According to PBEsol, Al3PSb2 (P3m1) (uniaxially strained by +1.6% along [0001]) (remark: without LO-TO splitting) has a maximum zone-center phonon frequency (no LO-TO splitting) of 419 cm⁻¹. At the LDA level, Be5Cu (F-43m) shows a density of states N(E) averaged over approximately EF ± 0.2 eV of 0.151 states/eV per atom, a Hill shear modulus of 149.2 GPa, an E_Hill of 331.7 GPa, an elastic stiffness coefficient c11 of 340.4 GPa, an elastic stiffness coefficient c12 of 43.10 GPa and an elastic stiffness coefficient c44 of 149.6 GPa. At the r²SCAN level, Zr3Ti3Si2P (P-62m) shows a computed Eg of 0.00 eV. According to r²SCAN, Ga4Al3NAs6 (R3m) (in the unit cell of Ga4Al3NP6) (remark: without LO-TO splitting) has a maximum zone-center phonon frequency (no LO-TO splitting) of 646 cm⁻¹. At the LDA level, Y6Pd2LiAg3 (I4mm) shows a ΔEf of -0.47 eV per atom. At the MACE-MPA-0 (machine-learned potential) level, CaAgBiO4 (I-4) (remark: doubtful: the cell is unstable against strain in DFT) shows an elastic stiffness coefficient c44 of 8.28 GPa, an isotropic Poisson ratio (VRH) of 0.408, a longitudinal sound velocity vl (polycrystalline) of 2.931 km s⁻¹, an aggregate shear-wave velocity VS of 1.154 km s⁻¹ and a θD from elastic constants of 139.7 K. According to r²SCAN+rVV10, Au2AgZn (P4/mmm) has a density of states N(E) averaged over approximately EF ± 0.2 eV of 0.261 states/eV per atom and a mean carrier speed at the Fermi energy of 11.32 10⁵ m/s. According to MACE-MPA-0 (machine-learned potential), LiPdP (F-43m) has a Hill shear modulus of 25.69 GPa, an E_Hill of 69.82 GPa, an elastic stiffness coefficient c11 of 117.5 GPa, an elastic stiffness coefficient c12 of 64.93 GPa, an elastic stiffness coefficient c44 of 25.31 GPa and an isotropic Poisson ratio (VRH) of 0.359. At the HSE06 level, iron monoaluminide (Imma) (+3% biaxial (001) strain at constant perpendicular cell length) (remark: doubtful: it relaxed to a cell whose proportions differ from the given one's by over 8%; without LO-TO splitting) shows a maximum zone-center phonon frequency (no LO-TO splitting) of 339 cm⁻¹. According to PET-MAD-S 1.6 (machine-learned potential), copper(I) hexafluorophosphate (Fm-3m) has a ΔEf of -2.35 eV per atom. According to optB88-vdW, BaO3 (Aea2) (at 2.5 GPa) has a lowest ω_opt(Γ) (< 0 if imaginary) of 31.30 cm⁻¹. At the HSE06 level, Ni3InSn2 (Cmmm) shows a computed Eg of 0.00 eV. At the r²SCAN+rVV10 level, CaCuAg (Imma) shows a density of states N(E) averaged over approximately EF ± 0.2 eV of 0.554 states/eV per atom. According to PBEsol, CsLiGeF6 (P312) has an elastic stiffness coefficient c33 of 49.47 GPa, an elastic stiffness coefficient c44 of 12.28 GPa, an isotropic Poisson ratio (VRH) of 0.302, a longitudinal sound velocity vl (polycrystalline) of 3.439 km s⁻¹, an aggregate shear-wave velocity VS of 1.830 km s⁻¹ and a θD from elastic constants of 237.7 K. According to vdW-DF3-opt2, In2Al3P5 (I-4m2) (at 3 GPa) has a computed Eg of 1.28 eV. According to PBEsol, ZrNi5As (P4/mmm) has an elastic stiffness coefficient c33 of 234.6 GPa, an elastic stiffness coefficient c44 of 60.72 GPa, an isotropic Poisson ratio (VRH) of 0.364, a longitudinal sound velocity vl (polycrystalline) of 5.471 km s⁻¹, an aggregate shear-wave velocity VS of 2.532 km s⁻¹ and a θD from elastic constants of 362.4 K. According to HSE06, CdGeTeO6 (P312) has a volume of 12.0 Å3/atom. According to HSE06, potassium metagallate (P6_3/mmc) has a computed Eg of 5.01 eV. At the r²SCAN level, Rb2PdCdHgCl8 (Cm) shows a ΔEf of -1.37 eV per atom. According to mBEEF, Hf3TiIr4 (Imm2) (-0.5% biaxial strain in the (100) plane) has a density of states N(E) averaged over approximately EF ± 0.2 eV of 0.603 states/eV per atom, a strain energy of 1.207 meV/atom and a mean in-plane stress σ∥ (positive = tensile) of -2.204 GPa. At the PBEsol level, InGa3P3Sb (R3m) (biaxially strained by +0.5% in the (0001) plane) shows a lowest ω_opt(Γ) (< 0 if imaginary) of 42.25 cm⁻¹. At the SevenNet-l3i5+D3(BJ) (machine-learned potential) level, Ca4Nb2O9 (P6_3/m) shows an elastic stiffness coefficient c44 of 42.13 GPa, an isotropic Poisson ratio (VRH) of 0.304, a longitudinal sound velocity vl (polycrystalline) of 6.532 km s⁻¹, an aggregate shear-wave velocity VS of 3.464 km s⁻¹ and a θD from elastic constants of 478.1 K. According to PBEsol, RbCoF6 (R-3m) (in the unit cell of RbIrF6) (remark: without LO-TO splitting) has a maximum zone-center phonon frequency (no LO-TO splitting) of 655 cm⁻¹. At the HISS level, PtSe (P42/mmc) shows a volume of 21.4 Å3/atom. At the PBEsol level, TiV2SiC4 (P3m1) shows a lowest ω_opt(Γ) (< 0 if imaginary) of 81.64 cm⁻¹. At the HISS level, Mo3AlGa2Sb3 (Fmm2) (biaxially strained by -1.6% in the (100) plane) shows a volume of 16.2 Å3/atom. According to PBEsol, Mg2PbGeAs4 (I-4) (remark: doubtful: the gap is so narrow that the bands may be inverted) has a directionally averaged hole effective mass (harmonic mean) of 0.087 mₑ. At the SevenNet-l3i5 (machine-learned potential) level, GaScGe2O7 (C2) shows a bulk modulus K of 138 GPa. At the r²SCAN level, Re3SnGe2 (P6/mmm) (in the unit cell of Mn3SnGe2) shows a lowest ω_opt(Γ) (< 0 if imaginary) of -77.15 cm⁻¹. According to HSE06, InGaAlN3 (Cm) has a CBM effective mass of 0.20 mₑ. At the PBEsol level, La2NiRhGe6 (Amm2) shows a bulk modulus K of 106 GPa. According to r²SCAN, Li2YBiTe4 (P2/m) has a length of lattice vector a of 7.538 Å, a unit-cell parameter b of 4.376 Å, a lattice constant c of 7.610 Å, a crystallographic density Dx of 5.777 g/cc, a mean nearest-neighbour distance of 3.071 Å and a ∠(a, c) of the conventional cell of 109.7 °.